First-principles data

DFT-PBEsol run on ordered CuGaS0.5Te1.5 [#5], -1% (001) biaxial strain (remark: without LO-TO splitting) finished: highest phonon wavenumber at q = 0 (without LO–TO splitting) = 310 cm^-1
PET-OMAD-S (machine-learned potential) run on CuMgSr2 [#99] (remark: without LO-TO splitting) finished: highest phonon wavenumber at q = 0 (without LO–TO splitting) = 220 cm^-1